Ti2Rh6B(111) [Fm-3m], 13.5 Å slab / hybrid DFT (HSE06) (remark: doubtful: it includes the strain energy of another functional's geometry) / surface formation energy: 2.51 J m-2
NbV2Ga2(001) [C2/m], 9.7 Å slab / hybrid DFT (HSE06) (remark: doubtful: it includes the strain energy of another functional's geometry) / surface formation energy: 1.59 J m-2
Ba4Sr4Ca5(100) [I4/m], 7.4 Å slab / r2SCAN+D3(BJ) (remark: doubtful: it includes the strain energy of another functional's geometry) / surface formation energy: 0.42 J m-2
In3Al2Sb5(100) [Imm2], 4.5 Å slab / hybrid DFT (HSE06) / surface formation energy: 0.41 J m-2
BaVAsO6 [P312], (11-20) surface, 10.0 Å film / HISS (remark: doubtful: it includes the strain energy of another functional's geometry) / surface formation energy: 0.11 J m-2
Mg2MnNi3(10-10) [P63/mmc], 8.4 Å slab / hybrid DFT (HSE06) (remark: doubtful: it includes the strain energy of another functional's geometry) / surface formation energy: 1.36 J m-2
Ba2Pt6GeAs(11-20) [R-3m], 6.7 Å slab / hybrid DFT (HSE06) (remark: doubtful: it includes the strain energy of another functional's geometry) / surface formation energy: 0.86 J m-2
CsCl-type LaAg [Pm-3m], (110) surface, 13.3 Å film / DFT (r2SCAN) / surface formation energy: 0.82 J m-2
Ag2ZnSiS4(010) [Pmn21], 13.8 Å slab / hybrid DFT (HSE06) / surface formation energy: 0.19 J m-2
Sc3Pt4In(10-10) [R-3m], 6.6 Å slab / DFT (r2SCAN) / surface formation energy: 1.43 J m-2
PbO2(110) [C2/m], 8.8 Å slab / TM (remark: doubtful: it includes the strain energy of another functional's geometry) / surface formation energy: 1.13 J m-2
Ba2ThS6(100) [P42/nmc], 5.5 Å slab / DFT (r2SCAN) / surface formation energy: 0.47 J m-2
Sr4Sb2O [I4mm], (100) surface, 9.9 Å film / DFT (r2SCAN) / surface formation energy: 0.75 J m-2
CsHS(101) [I4/m], 12.0 Å slab / AM05 (remark: doubtful: it includes the strain energy of another functional's geometry) / surface formation energy: 0.17 J m-2
half-Heusler MgCuSb(110), 10.9 Å slab / DFT-PBEsol / surface formation energy: 0.87 J m-2
Nb4Ru5Zn(110) [P4/mmm], 4.4 Å slab / MACE-MPA-0 (machine-learned potential) / surface formation energy: 1.77 J m-2
RbMgMnCl6(100) [C2], 13.0 Å slab / DFT (r2SCAN) / surface formation energy: 0.17 J m-2
Nb6Mn7(10-11) [R-3m], 8.2 Å slab / DFT-PBEsol / surface formation energy: 3.17 J m-2
BaNiF6(11-20) [R-3m], 11.0 Å slab / r2SCAN+rVV10 / surface formation energy: 0.41 J m-2
In3NSb2 [I-4m2], (100) surface, 8.4 Å film / DFT-PBEsol / surface formation energy: 0.29 J m-2
Ti5Si(10-10) [R32], 4.3 Å slab / DFT (LDA) (remark: doubtful: it includes the strain energy of another functional's geometry) / surface formation energy: 2.10 J m-2
Y4PtIn3(110) [P4/mmm], 7.5 Å slab / DFT-PBEsol / surface formation energy: 1.06 J m-2
ScTiIr(001) [Pnma], 7.7 Å slab / hybrid DFT (HSE06) (remark: doubtful: it includes the strain energy of another functional's geometry) / surface formation energy: 1.80 J m-2
Ba2Ag(10-10) [P-3m1], 8.2 Å slab / TM (remark: doubtful: it includes the strain energy of another functional's geometry) / surface formation energy: 0.48 J m-2